crystal, symmetry, system, method, remark, result
4H-SiC, -, "Cl on the C site, 4H, C(h) site, q = -1", DFT-PBEsol, "from a small supercell, whose images affect the defect strongly", d_Cl–Si (2 nearest Si) 2.20 Å; Cl–Si bond-stretching stiffness for each of the 2 Si atoms closest to Cl 4.3 eV/Å²; distance between Cl and its 3rd closest Si neighbor 2.54 Å; k_stretch(Cl–Si) for the 3rd nearest Si 0.9 eV/Å²; distance between Cl and its 4th closest Si neighbour 2.62 Å; Cl–Si stretching force constant for the 4th nearest Si atom 1.1 eV/Å²
α-Ge, -, "Co at a substitutional site, at the measured lattice, charge -1, spin 1, about C3v symmetry, nucleus: Ge with 4 Ge at 2.44 to 2.45 Å, 6.18 Å from the atom with the most spin, mean of 6 alike", PBEsol on HSE06 geometries, a mean over unlike nuclei or directions; sensitive to the k-mesh, net unpaired spin inside the atomic Voronoi polyhedron 0.018 electrons
gaseous MgPhCl, -, name: chloro(phenyl)magnesium, r²SCAN-D4//ωB97X-D3(BJ), not checked against measurements, vertical ionization potential 8.93 eV; adiabatic ionisation potential (AIP) for forming the rearranged cation 8.02 eV; EA (vertical) 0.23 eV; adiabatic EA 0.93 eV; negative-ion vertical detachment energy 1.56 eV
a bilayer of HfSSe (S-Hf-Se from the bottom) on HfSSe (Se-Hf-S from the bottom) in AcB CaB stacking, -, "sites lettered from the bottom, anions in capitals", rev-vdW-DF2, not checked against measurements, electrostatic potential jump from the vacuum below to the vacuum above -24.1 mV; interlayer shear mode (SM) frequency for rigid layers 12.2 cm-1; out-of-plane rigid-layer mode frequency 29.0 cm-1; average electrostatic potential at the top-layer atoms relative to the bottom-layer atoms -17.9 mV
Ir(210) slab, Fm3̄m, "stepped cleavage, 15.5 Å slab, surface cell 4.71 Å × 7.19 Å, γ = 77°, Ir at 1.43 Å depth below the outermost atom", DFT (r2SCAN), -, q_Bader -0.06 e; nearest-neighbor Ir-Ir distance 2.591 Å
"hydroxylated m-HfO₂(1̄11) surface (OH coverage: 2.3 nm⁻² terminal, 2.3 nm⁻² bridging)", -, "band of the C-C stretch of CH3 bonded to C (mixed with the C-C stretch of CH2 bonded to C and Si; one mode per cell) at the reacting site after the step O-H* + Si(nPr)Cl3 → O-Si(nPr)Cl2* + HCl, 1.3 nm² supercell", rev-vdW-DF2, such values missed their lab check in r2SCAN+rVV10; the product may have lower forms, band position (harmonic approximation) 1022 cm-1
quartz-type GeO₂, -, "Mg on the Ge site, charge -1, spin 1/2, about C2 symmetry, nucleus: O with 1 Ge at 1.74 Å and 1 Mg at 1.96 Å, with the most spin, mean of 2 alike", PBEsol on HSE06 geometries, -, "isotropic ¹⁷O hyperfine constant A_iso -17.1 MHz; axial component of the ¹⁷O hyperfine tensor, (A∥ − A_iso)/2 -62.1 MHz; eQV_zz/h at the ¹⁷O nucleus 7.18 MHz; net unpaired spin inside the atomic Voronoi polyhedron 0.420 electrons"
α-quartz SiO₂(101̄0) with 7.6 vicinal silanols per 100 Å², -, "etch step (*O)2SiF2 + HF(g) + HF(g) → (*O)SiF3 + *OH + HF(g) (HF breaking the Si-O back bond, with a second HF as the proton's relay; once the site has reacted with 1 HF), 1.31 nm² supercell", HSE06-D3(BJ)//r²SCAN+rVV10 with a ωB97M-V cluster correction, r2SCAN+rVV10 missed its lab check on barriers; a higher saddle may lie on the way, E_act (adsorbed reactants → TS) 1.91 eV; E(TS) − E(separated reactants) 0.69 eV; reverse barrier from the adsorbed products 0.86 eV
non-crystalline In-Ga oxide of metal composition In:Ga = 1:5, -, "O atom (bonded to 2 In and 2 Ga; 2.83 Å from the defect) at an O vacancy (charge 0; the missing O was bonded to 1 In and 2 Ga; nearest metals In at 1.4 Å, Ga at 1.5 Å, Ga at 2.5 Å, In at 3.4 Å and Ga at 3.6 Å)", DFT (r2SCAN), not checked against measurements; a learned potential made the glass; with the core hole its sign may differ, "ΔEB(O 1s, initial state) with respect to the pristine-film O average 0.68 eV; initial-state oxygen 1s core-electron binding energy minus that of the same atom without the defect -0.21 eV"
gaseous SbCl(OtBu), -, name: (tert-butoxo)chloroantimony, ωB97M-V//ωB97X-D3(BJ), not checked against measurements, adiabatic EA 1.55 eV
clean Pt(111), -, "ordered monolayer of the phosphonic acid C12H27O3P (R-PO(OH)2 → RPO3H* + ½ H2, R = dodecyl)", r²SCAN+rVV10 on rev-vdW-DF2 geometries, "not checked against measurements; a small difference, which magnifies errors", "incremental reaction energy per added molecule (3.75 → 4.28 nm⁻², negative if exothermic) -1.4 eV"
bare GaN(101̄0), -, "band of the O-H stretch of weakly hydrogen-bonded OH bonded to Ga (one mode per cell) at the reacting site after the step H2O(g) → OH* + H* (at two bonded surface atoms (bare Ga and bare N)), 1.3 nm² supercell", r²SCAN+rVV10, not checked against measurements; the product may have lower forms, "integrated IR absorption intensity per cell, polarised along the surface normal 1.1 km/mol"
wurtzite AlN, -, "defect pair of Y on the Al site and Ga on the Al site, charge +1, spin 1/2, about C1 symmetry, nucleus: Al with 4 N at 1.85 to 1.91 Å, 1.91 Å from the atom with the most spin", DD-PBE0 on HSE06 geometries, -, aluminum-27 nuclear quadrupole coupling eQV_zz/h 7.77 MHz; net unpaired spin inside the atomic Voronoi polyhedron -0.006 electrons
non-crystalline In-Ga oxide of metal composition In:Ga = 3:1, -, "O atom (bonded to 4 In; 2.94 Å from the defect) (the higher in coupling of 2 such) at an O vacancy holding two H (charge 0; as two H on metals; the missing O was bonded to 4 In; nearest metals In at 2.2 Å, In at 2.2 Å, In at 2.2 Å, In at 2.4 Å and In at 3.7 Å)", LAK on r²SCAN geometries, such values missed their lab check; a learned potential made the glass, NQCC C_Q for ¹⁷O 1.97 MHz
clean Ni(111), -, "ordered monolayer of the phosphonic acid C6H7O3P (R-PO(OH)2 → RPO3* + H2, R = phenyl)", r²SCAN+rVV10 on rev-vdW-DF2 geometries, "not checked against measurements; a small difference, which magnifies errors", "incremental reaction energy per added molecule (3.21 → 3.85 nm⁻², negative if exothermic) -2.2 eV; incremental reaction energy per added molecule (3.85 → 4.81 nm⁻², negative if exothermic) -1.6 eV"
Cl_Si substitutional defect at the coincidence interface formed by the Si-terminated (111) surfaces of NiSi₂ and zinc-blende SiC, -, "one solute per 1.13 nm² of interface, lattice-matched at 9:13 surface cells with a 13.9° twist, mismatch strain of 2.9% and 2.9% taken up by SiC", RPBE, "the same calculation in r2SCAN missed its lab check; an idealized interface, with no sites tried inside the SiC; the conductor would break within itself first; includes a transfer of charge that parted faces wouldn't have", "solute-induced change in the work of separation per solute atom in the Rice-Wang model, solute on the SiC side after fracture (negative = embrittling) -3.34 eV"